First-principles data

Compound & Case & Theory & Remark & log10 of the uptake selectivity for Ru(0001) over SiOCH (ratio of rates) at 150 °C \\
\hline
bare Ru(0001) versus methylated amorphous SiO$_{2}$ (a model of SiOCH), with 2.8 Si-CH$_{3}$ and 1.4 OH per nm² & initial uptake of bis(ethylcyclopentadienyl)ruthenium after the inhibitor butanoic acid (100 Pa; a full layer wherever it stays), precursor at 10 Pa & transition-state theory on optB88-vdW//r2SCAN+rVV10 (no better than guessing on published processes) & r2SCAN+rVV10 missed its lab check on sticking probabilities; first steps on ideal surfaces, not a film's selectivity; one patch of a glass that a learned potential made; the slab may have a lower form; this approach missed its lab check on selectivity; uptake on Ru(0001) is rough & -23.8 \\